Calculated properties

## SrTl (space group Pm-3m), +2.4% biaxial strain in the (001) plane
DFT-PBE results
remark: without LO-TO splitting
maximum zone-center phonon frequency (no LO-TO splitting): 83 cm-1

## TaSe2, isolated sheet, in-plane uniaxial ε = +2%, ⊥ shortest lattice translation, other dimensions kept constant
DFT-PBEsol results
remark: without LO-TO splitting
maximum zone-center phonon frequency (no LO-TO splitting): 254 cm-1

## cubic AlPtW6 (space group Pm-3)
PET-OMat-S (machine-learned potential) results
remark: without LO-TO splitting
maximum zone-center phonon frequency (no LO-TO splitting): 326 cm-1

## trigonal Al3GaN4 (space group P3m1)
DFT-PBE results
remark: without LO-TO splitting
maximum zone-center phonon frequency (no LO-TO splitting): 794 cm-1